DFT-r2SCAN predicts that a Ga atom (bonded to 5 O; 3.61 Å from the defect) at an O vacancy holding one H (charge -1; as H on metal; the missing O was bonded to 2 In and 2 Ga; nearest metals Ga at 1.9 Å, In at 2.1 Å, In at 2.2 Å, Ga at 2.3 Å and Ga at 3.6 Å) in amorphous In-Ga oxide (In:Ga = 1:1) (remark: not checked against measurements; a learned potential made the glass; metals trap two of the electrons, and in HSE06 such forms are almost never as stable as charge +1; without the cell's charged background, about 0.2 eV higher per unit of positive charge; with the core hole its sign may differ) has a Ga 1s BE shift (initial state only) vs. mean Ga BE of the defect-free film of 0.22 eV and a ΔEB(Ga 1s, initial state) with respect to the same site in the defect-free cell of 0.07 eV.

r2SCAN on HSE06 geometries gives a defect pair of lithium at an interstitial site and an aluminum substitutional on silicon in alpha-quartz SiO2 (charge +1, spin 1/2, about C1 symmetry, nucleus: O with 2 Si at 1.60 to 1.64 Å, 2.52 Å from the atom with the most spin) (remark: HSE06, which gave the structure, may spread the hole too far) a ¹⁷O CQ of -4.27 MHz and an integrated spin magnetization in the atom's Voronoi volume of 0.106 electrons.

BEEF-vdW on rev-vdW-DF2 geometries predicts that an ordered monolayer of the amine C6H7N (R-NH2 → RNH2*, R = phenyl) on (0001) face of bare titanium (3.85 × 10¹⁴ molecules/cm², 2 per cell) (remark: not checked against measurements; r2SCAN+rVV10's magnetism here may be an artefact) has a work function of the bare surface of 4.53 eV.

LAK with a full core hole on r2SCAN geometries predicts that an O atom (neighbours Zn at 1.88 Å (which has 4 O), Zn at 1.91 Å (4 O), Zn at 1.93 Å (4 O); 2.98 Å from the defect) at an O vacancy (charge 0; the missing O was bonded to 2 In, 1 Ga and 1 Zn; nearest metals In at 2.3 Å, In at 2.4 Å, Zn at 2.5 Å, Ga at 3.0 Å and Zn at 3.2 Å) in a-InGaZnO (In:Ga:Zn = 2:1:3) (remark: such values missed their lab check; a learned potential made the glass) has a ΔE_onset (O K-edge XAS, relative to the same atom without the defect) of -0.39 eV and a shift of the intensity-weighted mean energy of the O K-edge absorption vs. the same atom with the defect absent of -0.09 eV.

PBEsol on r2SCAN geometries predicts that an added La atom in a-Ti37Al27C36 (inserted into the largest voids, then relaxed, average over sites) (remark: not checked against measurements; a learned potential made the glass) has a solution energy with bulk lanthanum as the reference state of 0.20 eV.

PBEsol on HSE06 geometries predicts that a manganese substitutional on titanium in tetragonal TiSrO3 (I4/mcm) (charge -2, spin 5/2, about Ci symmetry, nucleus: Ti with 6 O at 1.81 to 2.03 Å, 3.88 Å from the atom with the most spin, mean of 4 alike) (remark: hardly checked against measurements for such a metal; some of the distortion may be the host's own) has an A_iso(⁴⁷Ti) of -0.08 MHz and an axial component of the ⁴⁷Ti hyperfine tensor, (A∥ − a_iso)/2 of -0.21 MHz.

PBEsol on r2SCAN geometries predicts that an Ge atom occupying an Ti site in amorphous TiB2 (mean across local environments, one per site) (remark: not checked against measurements; a learned potential made the glass; some hops differ from the host atom's; sites were chosen for an easy hop of the host's atom) has a binding energy to a neighboring Ti vacancy (positive = attractive) of 0.18 eV.

DFT-r2SCAN predicts that a V_N–Cl complex near the interface of SiO2 with Si3N4 (at a depth of 1.1 Å in amorphous SiO2 from interface 1) (remark: one site in one model; the defect moves or rebonds away from this site; its rebonding leaves an atom further out short of a bond; not checked against measurements) has an energy released on binding a free Cl atom, with the defect in charge state 0 both before and after of 1.04 eV, a detachment energy of chlorine as a free atom when the Fermi level lies at the valence band edge of amorphous Si3N4 of 2.60 eV, a detachment energy of chlorine as a free atom when the Fermi level lies at midgap of amorphous Si3N4 of 1.04 eV and an energy gain on capture of a free Cl atom (positive if bound), Fermi level at the a-Si3N4 conduction band minimum of -0.12 eV.

r2SCAN+rVV10 predicts that t-phase Hf0.5Zr0.5O2 (space group P42/nmc) with 6.25 cation% Ge and 6.25 cation% Ce (zero stress, one Hf14Zr14Ge2Ce2O64 special quasirandom structure (SQS)) has an ECN(Ce) of 7.8, an average bond length of Ce of 2.304 Å, an ECN(O) of 3.2 and an average bond length of O of 2.112 Å.

DFT-r2SCAN gives an O atom (bonded to 4 In; 2.77 Å from the defect) at an O vacancy holding one H (charge -1; as H on metal; the missing O was bonded to 3 In and 1 Zn; nearest metals In at 1.9 Å, In at 2.1 Å, In at 2.6 Å, Zn at 2.7 Å and In at 2.9 Å) in amorphous In-Zn oxide (In:Zn = 2:1) (remark: such values missed their lab check; a learned potential made the glass; it may ionize in a larger cell; metals trap two of the electrons, and in HSE06 such forms are almost never as stable as charge +1) a ¹⁷O NMR quadrupolar coupling parameter C_Q of -2.00 MHz and an electric-field-gradient (EFG) asymmetry η of 0.36.

PBEsol on rescaled r2SCAN geometries gives a freestanding 1.17-nm-thick (10-10)-oriented thin film of Ru (P63/mmc) ([0001] transport at 300 K, ordered hydrogen adlayer of 8.7 atoms per nm² on top of a slab of 10 atomic layers, each face cut at a plane of ruthenium 0.78 Å above the next plane) (remark: not checked against measurements; functionals differ widely on its moments) a ballistic conductance divided by width (Gb/W) of 14.5 G₀/nm, a G_ballistic/A of 0.963 ×10¹⁵ S/m², a ballistic G/A as a fraction of the bulk value of 0.569, a conductivity ratio σ/σ_bulk assuming equal, constant relaxation times of 0.314, a percentage of ballistic conductance carried by majority-spin electrons of 52 % and a ballistic conductance relative to the clean film along the same crystal direction of 0.843.

r2SCAN on r2SCAN+rVV10 geometries predicts that the reaction Si-O + CH3OH → Si-OCH3 + H-O of one molecule with one Si-O bond in Si32C16O48H32 supercell representing OSG (SiCOH) with one CH2 bridge per three oxygen bridges (representative scissile bond of 1.62 Å, attacked Si center bearing 3 O and 1 C, departing O 2-fold coordinated by Si with a bond angle of 143°) (remark: barely checked against measurements; the glass is a bond-switching model; probably about 0.2 eV too low, to judge by coupled cluster on molecules; a higher saddle may lie on the way) has an energy of the transition state with respect to the separated reactants (free molecule and glass) of 2.04 eV and a barrier to reaction from the molecule's energetically most favourable state beside the bond of 2.35 eV.

r2SCAN molecular dynamics predicts that one impact of a neutral 25 eV Ar atom on OH-covered α-Al2O3(0001), 15.3 bridging OH per nm² (along the surface normal, aiming point 0.1 Å from the uppermost Al atom, trajectory missing H 0.8 Å above the top by 1.63 Å and H 0.8 Å above the top by 1.67 Å, 0 K slab, depth d > 0 below the host's highest atom, d < 0 above it) (remark: the total energy wasn't well conserved; one trajectory, not a mean) has a projectile's kinetic energy 67.5 fs into the simulation of 0.87 eV, a projectile's kinetic energy 88.5 fs into the simulation of 3.16 eV, a projectile's kinetic energy 103.5 fs into the simulation of 4.78 eV, a projectile's kinetic energy 117 fs into the simulation of 5.25 eV, a projectile's kinetic energy 129 fs into the simulation of 5.30 eV and a projectile's kinetic energy 141 fs into the simulation of 5.30 eV.

PBEsol on HSE06 geometries gives a defect pair of a fluorine substitutional on oxygen and an aluminum substitutional on zirconium in ordered Hf0.5Zr0.5O2 (Pc) (polar orthorhombic phase, Hf and Zr in alternate (001) planes, charge -1, spin 1/2, on the O site with 1 Hf and 2 Zr at a mean 2.11 Å, about C1 symmetry, nucleus: Zr with 7 O at 2.06 to 2.29 Å, 3.49 Å from the atom with the most spin) (remark: not checked against measurements) a quadrupolar coupling constant of ⁹¹Zr of -19.2 MHz.

transition-state theory with Eckart tunneling on ωB97M-V//ωB97X-D3(BJ) gives the gas-phase formation of Rh(NH2)2F4 and HF from Rh(NH2)F5 and NH3 by protonolysis (remark: this method missed its lab check on rates; spin-contaminated; needs a change of spin, so may be far slower; another path, which needs no crossing of spins, may set the rate; overstated, as the saddle lies below the reactants) a base-10 logarithm of the bimolecular rate constant in cm³/(molecule·s) at 100 °C for the quartet pathway in the high-pressure limit of -9.3, a base-10 logarithm of the bimolecular rate constant in cm³/(molecule·s) at 200 °C for the quartet pathway in the high-pressure limit of -9.5, a base-10 logarithm of the bimolecular rate constant in cm³/(molecule·s) at 300 °C for the quartet pathway in the high-pressure limit of -9.8 and a base-10 logarithm of the bimolecular rate constant in cm³/(molecule·s) at 400 °C for the quartet pathway in the high-pressure limit of -10.1.

DD-RSH-CAM gives a beryllium substitutional on silicon in ZrSiO4 (I41/amd) a FWHM at 300 K of the luminescence from electron capture by a centre of charge -1 of 0.84 eV.